DFT results

OFR2 predicts that Sr2RuGa [No. 160] (remark: doubtful: it includes the strain energy of another functional's geometry) has a formation energy of -0.2 eV/atom.

r²SCAN predicts that a neutral Mg-on-La antisite (MgLa) in MgLaSn6 [No. 123] (periodic cell with 32 atoms) has a density of states within about 0.4 eV of the Fermi level of 0.434 states/eV per atom.

r²SCAN gives TaWMo3 [No. 8] a lattice constant a of 13.12 Å, a lattice constant b of 4.494 Å, a lattice constant c of 2.767 Å, a density of 13.42 g/cm³, a mean distance to the nearest neighbour of 2.728 Å and a β of the conventional cell of 98.05 °.

GGA-PBEsol gives the (100) surface plane of RbLi2F3 [No. 139] (thickness t = 5.8 Å) an electron affinity of 1.0 eV.